Calculated properties

compound, symmetry, case, functional, result
NbWMoTe6, #156, -, r2SCAN+SOC, density of states within about 0.2 eV of the Fermi level 0.365 states/eV per atom
Cu4BeZnGe2Se6Te2, #6, ε_biax = -1.6% in the (001) plane, HSE06, calculated band gap 0.53 eV
KBiNb2O6, I-42m, -, r²SCAN, energy of formation -2.34 eV/atom
BaZrPd2Sb2, P-3m1, -1.5% biaxial strain in the (0001) plane, PBEsol+DMFT, largest lasting moment of a d shell in the paramagnet 0.012 μB; largest instantaneous moment of a d shell 0.693 μB; mass enhancement of the quasiparticles 1.007